Within LAK ΔSCF on r²SCAN geometries, a Zn atom (neighbours O at 1.92, 1.92, 1.97 and 2.07 Å; nearest metal Zn at 2.92 Å) in reduced-density amorphous InGaZnO<sub>4</sub> (ρ = 5.24 g cm⁻³) (defect-free, melt-quenched sample 5) (remark: not checked against measurements; a learned potential made the glass) is found to have a core-level Zn 2p binding-energy shift (relative to its element's mean in the defect-free film) of -0.29 eV.